Computed values

NiPbO3 in R3c by PBE+U → total magnetic moment per atom 0.00 Bohr magnetons per atom